Simulation summary

At the v2-sregTM level, XeC2O4F2 (space group C2/m) (under an applied pressure of 1.5 GPa) (remark: doubtful) shows a m_h* (harmonic average over directions) of 3.683 m0.
At the GFN1-xTB (tight binding) level, B7N4P3 (space group I-4m2) (+3% uniaxial strain along [100], other dimensions held) shows a m_h* (harmonic average over directions) of 0.525 m0, a strain energy of 12.35 meV per atom and a uniaxial stress σ (positive in tension) of 15.36 GPa.
According to rev-vdW-DF2, Mo2S2SeTe (space group P3m1) ((0001) plane strained biaxially by -3%) has a m_h* (harmonic average over directions) of 1.703 m0, a strain energy of 27.61 meV per atom and a mean in-plane stress σ_∥ (positive = tensile) of -7.549 GPa.
As measured, unstrained Si (Fd-3m) has a hole mass of 0.49 m_e (300 K). At the rMS-RPBEl level, Si (space group C2/m) (under biaxial strain of +3.6% in the (010) plane, other dimensions fixed) shows a m_h* (harmonic average over directions) of 0.288 m0.
At the r2SCAN+D3(BJ) level, AuCl3 (space group P21/c) (remark: doubtful) shows a m_h* (harmonic average over directions) of 2.192 m0.
At the DFT (PBEsol) level, Ta3NbO10 (space group Cm) (-1.6% biaxial strain in the (001) plane) (remark: doubtful) shows a m_h* (harmonic average over directions) of 2.184 m0.
At the rev-vdW-DF2 level, CSe2 (space group P42/mnm) (remark: doubtful) shows a m_h* (harmonic average over directions) of 1.553 m0.
At the GLLB-SC level, CBr3F (space group Pnma) (at 1.5 GPa) (remark: doubtful) shows a m_h* (harmonic average over directions) of 2.878 m0.
According to DFT (PBEsol), Ag2CdSiS2Se2 (space group C2) ((001) plane strained biaxially by -0.8%) has a m_h* (harmonic average over directions) of 0.983 m0, a 50th-percentile optical transition energy of 4.619 eV, a strain energy of 0.640 meV per atom and a mean in-plane stress σ_∥ (positive = tensile) of -0.501 GPa.
According to rev-vdW-DF2, HfCl4 (space group P2/c) ((001) plane strained biaxially by +1%) (remark: doubtful) has a m_h* (harmonic average over directions) of 1.684 m0.
According to rVV10, C4H4I2ZnN2 (space group Imma) has a m_h* (harmonic average over directions) of 0.641 m0, a G_H of 7.81 GPa, a polycrystalline Young's modulus (Hill) of 20.53 GPa, a Poisson's ratio (Voigt–Reuss–Hill average) of 0.315 and a speed of sound (longitudinal, polycrystalline) of 2.917 km/s.
According to DFT-LDA, Sn3Si2GeN8 (space group Cm) (under an applied pressure of 2.5 GPa) has a m_h* (harmonic average over directions) of 0.709 m0.
According to rVV10, C2H6Zn (space group P21/c) (cell parameters taken from C2H6Hg) (remark: doubtful) has a m_h* (harmonic average over directions) of 2.913 m0.
At the LAK level, C26H10F2N4S2 (space group P-1) (under an applied pressure of 3 GPa) shows a m_h* (harmonic average over directions) of 1.329 m0.
At the r2SCAN+D3(BJ) level, Zr2Sn2S7Se (space group P3m1) shows a m_h* (harmonic average over directions) of 0.574 m0.
According to r2SCAN+D3(BJ), CTe2 (space group P42/mnm) has a m_h* (harmonic average over directions) of 0.522 m0.
At the DFT (PBEsol) level, Cd3STe2 (space group Imm2) (cell parameters taken from Hg3STe2) shows a m_h* (harmonic average over directions) of 0.139 m0, a G_H of 15.33 GPa, a polycrystalline Young's modulus (Hill) of 41.11 GPa, a Poisson's ratio (Voigt–Reuss–Hill average) of 0.341 and a speed of sound (longitudinal, polycrystalline) of 3.390 km/s.
At the r2SCAN+rVV10 level, C10H14O4Pt (space group P-1) (under an applied pressure of 6 GPa) (remark: doubtful) shows a m_h* (harmonic average over directions) of 1.383 m0.
At the DFT (PBEsol) level, Ge2Si3 (space group Imma) ((010) plane strained biaxially by +1%) (remark: doubtful: the gap is so narrow that the bands may be inverted) shows a m_h* (harmonic average over directions) of 0.148 m0.
At the DFT (PBEsol) level, HfGeN2O (space group Cc) ((001) plane strained biaxially by -1.5%) shows a m_h* (harmonic average over directions) of 2.418 m0, a strain energy of 4.105 meV per atom and a mean in-plane stress σ_∥ (positive = tensile) of -2.398 GPa.
At the SCAN+rVV10 level, Sr2CdH6 (space group I4/mmm) shows a m_h* (harmonic average over directions) of 0.305 m0.
At the DFT-LDA level, SnAsS3 (space group R-3) (cell parameters taken from SnPS3) shows a m_h* (harmonic average over directions) of 0.662 m0.
At the rVV10 level, C31H19N3 (space group Cc) ((001) plane strained biaxially by -0.5%) shows a m_h* (harmonic average over directions) of 3.831 m0, a strain energy of 0.013 meV per atom and a mean in-plane stress σ_∥ (positive = tensile) of -0.064 GPa.
According to mBEEF, LuScGa2O6 (space group P-3) has a m_h* (harmonic average over directions) of 1.528 m0.
At the DFT (PBEsol) level, Sc2VAsO8 (space group I-4) (+1% strain applied along the [001] axis) (remark: doubtful) shows a m_h* (harmonic average over directions) of 2.385 m0.
At the r2SCAN meta-GGA level, Pb6SnSSe6 (space group R3m) (remark: doubtful) shows a m_h* (harmonic average over directions) of 0.138 m0.
According to r2SCAN meta-GGA, KBaAs (space group F-43m) (cell parameters taken from KBaSb) (remark: doubtful) has a m_h* (harmonic average over directions) of 1.466 m0.
According to rev-vdW-DF2, HfSn2S5Se (space group Cm) (under an applied pressure of 1 GPa) (remark: doubtful) has a m_h* (harmonic average over directions) of 0.551 m0.
At the HSE06 hybrid DFT level, KCN5O2 (space group Cc) ((001) plane strained biaxially by -1.5%) (remark: doubtful) shows a m_h* (harmonic average over directions) of 3.128 m0.
At the HSEsol level, BaAgAlF6 (space group P312) (remark: doubtful) shows a m_h* (harmonic average over directions) of 8.069 m0.
At the HSE06 hybrid DFT level, LiCN (space group Pnma) (remark: doubtful) shows a m_h* (harmonic average over directions) of 4.485 m0.
According to HSE06 hybrid DFT, LuSbO4 (space group I41/a) (remark: doubtful) has a m_h* (harmonic average over directions) of 1.265 m0.